First-principles data

When the reaction O-ZrCl3* + H2O + H2O → O-ZrCl2(OH)* + HCl + H2O (co-reactant's ligand exchange; following O-H* + ZrCl4 → O-ZrCl3* + HCl; the grafted Zr is bonded to one O and one OH of the surface) on α-cristobalite SiO2(101) with 4.9 single silanols per nm² (1.63 nm² cell) is calculated with r²SCAN+rVV10 (remark: this method missed its lab check on barriers), the surface reaction barrier from the adsorbed reactant, E_act is 1.35 eV, the ΔETS with reactants at infinite separation as reference is -0.56 eV, the reverse barrier height with respect to the products in their adsorbed state is 0.18 eV and the max(Ej − Ei) over all states i and later states j of the reaction path, including the desorbed state is 2.17 eV.